Within the filling of voids (r²SCAN), monoclinic VInO₄ (C2/m, #12) (element: H) is found to have a hydrogen uptake in atoms per formula unit of 0.5.

BaNb₂O₁₁As₂ (R-3c, #167) (temperature: 100) was studied in Boltzmann equation in r²SCAN, where its mean κ_lat at T = 100 K obtained by solving the phonon Boltzmann equation with r2SCAN force constants equals 2.41 W/(m·K), its lattice contribution to the thermal conductivity along the least conducting axis at 100 K, calculated by solving the BTE with the r²SCAN functional equals 2.01 W/(m·K), its lattice thermal conductivity anisotropy ratio κ_max/κ_min at 100 K (BTE, r2SCAN) equals 1.30, its average phonon broadening relative to mode frequency at 100 K from the BTE with the r2SCAN functional equals 1.68 % and its ratio of coherence conductivity κc to total lattice thermal conductivity κL at 100 K (BTE with the r2SCAN functional) equals 9.34 %.